First-principles data

[r2SCAN ΔSCF on r2SCAN+rVV10 geometries] α-cristobalite SiO2(101) with 4.9 single silanols per nm², surface O atom (bonded to H and Si, and to Al of the adsorbate; donating an H bond to O; 0.1 Å below the adsorbate-free surface's top heavy atom) beside the adsorbed product of the step O-AlMe2* + H → O-AlMe(CH2)* + H2 (earlier: AlMe3 monomer binds at O-H and loses Me as CH4), coverage 0.61 per nm² (remark: its lab check passed, but had no case like this; the product may have lower forms): core-level O 1s binding energy (from the vacuum level of the adsorbate-free surface, calibrated to one measured line) = 539.78 eV, core-level O 1s binding-energy shift (relative to the substrate's own line) = 1.81 eV, initial-state part of the O 1s shift (relative to the substrate's own line) = 1.55 eV, final-state (screening) part of the O 1s shift (relative to the substrate's own line) = 0.26 eV